First-principles data

Ni_Ti in rutile (titanium dioxide) was studied in r²SCAN, where its Bader charge of the Ni atom in charge state +2 equals 1.58 e.